Calculated properties

Q: What does PET-OMat-S (machine-learned potential) give for ordered Zn0.25Cd0.75Se (No. 215)?
A: The Voigt–Reuss–Hill shear modulus is 17.86 GPa, the polycrystalline Young's modulus (Hill) is 47.45 GPa, the elastic stiffness c11 is 60.55 GPa, the elastic stiffness c12 is 38.88 GPa, the elastic stiffness c44 is 24.97 GPa and the Poisson's ratio νH in the Hill approximation is 0.328.